Calculated properties

GGA-PBEsol run on Os4Hg3Si3 [C2/m] finished: average nearest-neighbor distance at the 12-coordinate Hg site = 3.163 Å
GGA-PBEsol run on monoclinic Hg1 Mg5 [P2/m] finished: average nearest-neighbor distance at the 12-coordinate Hg site = 3.121 Å